Computed values

one Re atom on free-standing monolayer 1H-WS2 with two S vacancies, one in each face and as close as they can be; RPBE on r2SCAN+rVV10 geometries (remark: not checked against measurements; assumes that the spin changes freely; leaving the opening costs more); barrier to pass through the sheet from where it lands: 3.12 eV
Si2ON2 (space group Cmc21), interstitial Ni; DFT-HSE06 (remark: a lower state may be missing; this method missed its lab check on levels); zero phonon line (hole capture at charge 0): 4.30 eV; relaxation energy (hole capture at charge 0): 1.90 eV; mean phonon energy (hole capture at charge 0): 57 meV; lower bound on the Huang Rhys factor (hole capture at charge 0): 33.5; classical barrier to nonradiative capture (hole capture at charge 0): 0.76 eV; emission peak if radiative (hole capture at charge 0): 2.40 eV
pristine C54 TiSi2(001), O atom (in ClMoO2; bonded to Mo, and to Si and Ti of the surface) of reacted MoO2Cl2 (split into ClMoO2 (on Si and Ti) and Cl (on Ti)), areal coverage of 0.64 per square nanometer; PBEsol ΔSCF on r2SCAN+rVV10 geometries (remark: not checked against measurements; the thin slab distorts; the surface is metastable, as it has a lower form; other products may be lower); core-level O 1s binding-energy shift (relative to O bonded to Mo in gaseous MoO2Cl2, after adding the adsorbate-free surface's work function): -3.91 eV
monoclinic hafnium dioxide (space group P21/c), point defect Mo_Hf, overall spin moment 1 μB when the defect charge is +1, 2 μB when it is 0; DD-r2SCAN (remark: such values missed their lab check); vertical emission energy if radiative (electron capture at charge +1): 2.63 eV; vertical photoionization energy (electron release from charge 0): 4.72 eV
RuCp2 adsorbed on bare anatase TiO2(101), undissociated, 0.86 molecules/nm²; RPA+rSE@PBEsol//r2SCAN+rVV10 (remark: not checked against measurements); adsorption energy (negative if bound): -0.74 eV
Ir(111) + 3.9 F nm⁻² (terrace), etch step *IrF + *F → IrF2(g) (the Ir is an adatom, and takes F from the terrace), surface area of 1.02 nm² per cell; rev-vdW-DF2//r2SCAN+rVV10 (remark: not checked against measurements; a higher saddle may lie on the way; a structure isn't fully relaxed; the product is barely a minimum); reverse barrier (from the adsorbed products): 0.00 eV
amorphous In-Ga-O with In:Ga = 3:1, O atom (bonded to 3 In; 3.82 Å from the defect) at interstitial H (charge -1; as a hydroxyl; nearest metals In at 2.6 Å, Ga at 2.6 Å, In at 2.8 Å, In at 2.8 Å and In at 3.1 Å); DFT-r2SCAN (remark: such values missed their lab check; a learned potential made the glass; it may ionize in a larger cell; metals trap two of the electrons, and in HSE06 such forms are almost never as stable as charge +1; includes a lasting rearrangement of the glass); quadrupole coupling C_Q of ¹⁷O: 2.59 MHz; field-gradient asymmetry η: 0.23
amorphous indium gallium zinc oxide with an atomic ratio of In:Ga:Zn = 4:2:3, Ga atom (bonded to 4 O at 1.85 to 1.92 Å) (the higher in coupling of 2 such), melt-quench model no. 2, without defects; LAK on r2SCAN geometries (remark: such values missed their lab check; a learned potential made the glass); quadrupole coupling C_Q of ⁷¹Ga: 15.9 MHz
Ag2LiGe (space group Fm-3m), orientation-averaged, single crystal, diffuse surface scattering (p = 0); r2SCAN + a Boltzmann size-effect model (remark: not checked against measurements; its bulk resistivity comes from a calculation that missed its lab check; the phonons aren't converged); square-wire resistivity at 295 K (5 nm wide): 36.0 μΩ cm; square-wire resistivity at 295 K (10 nm wide): 24.4 μΩ cm; square-wire resistivity at 295 K (20 nm wide): 18.6 μΩ cm; square-wire resistivity at 295 K (50 nm wide): 15.3 μΩ cm
α-Al2O3 (space group R-3c), N on O's site, charge -1, no free-carrier scattering, 1e20 defects/cm³, averaged over directions; HSE06 (partly with r2SCAN force constants) + T-matrix and Boltzmann transport (remark: the same calculation in r2SCAN missed its lab check on dopants that give free carriers; the defect's scattering is probably a little low); lattice thermal conductivity at 300 K (with only the defect's force-constant change): 36.0 W/(m K)
parallel bilayer of SnSe2 sliding from AbC AbC to AbC BcA stacking, bottom-up stacking notation, uppercase anions; rev-vdW-DF2 (remark: not checked against measurements; sensitive to the choice of valence shells); interlayer binding energy (in AbC AbC stacking): 18.82 meV/Å²; sliding barrier (out of AbC AbC stacking): 41.88 meV per unit cell; sliding barrier per area (out of AbC AbC stacking): 3.282 meV/Å²; sliding barrier (out of AbC BcA stacking): 4.86 meV per unit cell; peak interlayer shear stress (out of AbC AbC stacking): 570 MPa
gas-phase reaction Be(NEt2)2 → Be(NEt2) + NEt2; a collision-limit estimate on ωB97M-V//PBE0-D3(BJ) (remark: not checked against measurements); log10 of an upper bound on the high-pressure rate constant in s⁻¹ (200 °C): -29.5; log10 of an upper bound on the high-pressure rate constant in s⁻¹ (300 °C): -20.9; log10 of an upper bound on the high-pressure rate constant in s⁻¹ (400 °C): -14.9
α-cristobalite SiO2(101) with 4.9 Q3 silanols per nm² before adsorption, after taking up 4.9 HF per nm², reaction HF(g) → HF(surface, split or whole), surface area of 1.63 nm² per cell; (RPA+rSE)@PBEsol//r2SCAN+rVV10 (remark: not checked against measurements); mean reaction energy (from zero up to this coverage): -0.85 eV
N_O defect in a-In-Ga-Zn-O with a cation ratio of In:Ga:Zn = 2:1:3, O site, original bond lengths Ga–O 1.86 Å, Zn–O 1.99 and 2.07 Å, In–O 2.24 Å; DFT-HSE06 (remark: a learned potential made the glass; not checked against measurements, and a related check on crystals missed; one site in one model); transition level above valence band (+1/-1): 1.03 eV
perovskite SrTiO3 with 1 Sr replaced by Ba in a supercell of 4 formula units, (111) film at 0% biaxial strain, space group Pm, pseudocubic axes a ≤ b ≤ c; PBEsol on r2SCAN+rVV10 geometries (remark: this method missed its lab check; for one orientation of the dopants); optical permittivity along a: 6.22; optical permittivity along b: 6.14; optical permittivity along c: 6.14
Al(CH3)2I* dissociation into Al(CH3)I* and CH3* on Mo(111); harmonic transition-state theory on optB88-vdW//rev-vdW-DF2 (remark: the same calculation in rev-vdW-DF2 missed its lab check on barriers); log10 of the forward rate constant in s⁻¹ (200 °C): 7.2; log10 of the forward rate constant in s⁻¹ (300 °C): 8.1; log10 of the forward rate constant in s⁻¹ (400 °C): 8.8; log10 of the backward rate constant in s⁻¹ (300 °C, per site at unit coverages): 8.4; log10 of the reaction probability per collision from the gas (300 °C): 0.0
wurtzite Al0.75Sc0.25N with 8.33% La on the cation sublattice, zero stress, single Al32Sc12La4N48 SQS, monodomain state; DFT-r2SCAN (remark: not checked against measurements); piezoelectric constant e33: 2.20 C/m²; piezoelectric constant e31: -0.62 C/m²; piezoelectric constant e15: -0.42 C/m²; piezoelectric constant e31,f of a clamped film: -1.72 C/m²
a 2-atom Sb cluster on a free monolayer of MoS2, with one top S in 16 missing, lowest form found, unreacted with the surface; HSE06+D3(BJ)//r2SCAN+rVV10 (remark: the same calculation in r2SCAN+rVV10 missed its lab check; each separated part has a vacancy of its own); binding energy per atom against isolated adatoms (positive if bound): -1.02 eV; energy to detach one atom as an isolated adatom: -2.05 eV
gaseous TaF5(SMe2)⁻, doublet, anion of: (dimethyl sulfide)pentafluorotantalum; ωB97X-D3(BJ); shortest Ta-F distance (center to ligand): 1.922 Å; longest Ta-F distance (center to ligand): 2.005 Å; Ta-S distance: 2.578 Å; smallest F-Ta-F angle: 89 degrees; largest F-Ta-F angle: 177 degrees; smallest F-Ta-S angle: 80 degrees
Pt11Zr9 (space group I4/m), after r2SCAN structural relaxation; DFT-HSE06; ballistic conductance per area (across the (001) plane): 0.304 ×10¹⁵ S/m²; ballistic conductance per area (across the (100) plane): 0.269 ×10¹⁵ S/m²; ballistic conductance per area (across the (110) plane): 0.265 ×10¹⁵ S/m²; ballistic conductance per area (across the (101) plane): 0.297 ×10¹⁵ S/m²; ballistic conductance per area (across the (111) plane): 0.291 ×10¹⁵ S/m²
the reaction MoF3* → MoF2* + F* on Si-terminated hexagonal MoSi2(10-11); r2SCAN+rVV10//rev-vdW-DF2 (remark: this method puts whole depositions too far uphill; the surface itself rearranges; a bond is so stretched that an adsorbate may be little more than its pieces); reaction energy (each species adsorbed separately): -0.37 eV
hcp Ru(0001) / 7.3 N atoms per nm² / CsCl-type NiAl(110) junction, bottom-up, matched 13:7 in-plane cells, ≤ 1.1% lattice strain, aligned close-packed directions; PBEsol + Landauer transport (remark: the same calculation in r2SCAN missed its lab check on sharp joins of pure metals; an idealized interface; a lower structure may exist); specific resistance: 1.51 fΩ m²; mean electron reflection probability (incident from the lower Ru): 74.1 %; mean electron reflection probability (incident from the upper NiAl): 57.8 %; Landauer conductance per area: 0.4356 ×10¹⁵ S/m²
copper dialuminide (space group I4/mcm), free-standing 1.7 nm thick (100) film, 17-layer slab, Al-terminated on both sides, outermost Al–Al interlayer spacing 1.09 Å before relaxation, transport along [010] at 300 K; DFT-r2SCAN (remark: not checked against measurements); ballistic conductance per width (Fermi level shifted by -0.2 eV): 15.7 G₀/nm; ballistic conductance per width (Fermi level shifted by -0.1 eV): 16.1 G₀/nm; ballistic conductance per width (Fermi level shifted by +0.1 eV): 18.1 G₀/nm; ballistic conductance per width (Fermi level shifted by +0.2 eV): 18.0 G₀/nm
Sn on Zn's site with added H near the interface of amorphous Al2O3 on amorphous InGaZn4O7, 0.3 Å into the amorphous InGaZn4O7 from interface 1; DFT-r2SCAN (remark: one site in one model; its depth differs with its charge; not checked against measurements); binding energy (positive if bound) relative to interstitial H 6.9 Å into the amorphous InGaZn4O7 (Fermi level at the VBM of amorphous InGaZn4O7): -0.53 eV; binding energy (positive if bound) relative to interstitial H 6.9 Å into the amorphous InGaZn4O7 (Fermi level at mid-gap of amorphous InGaZn4O7): -0.53 eV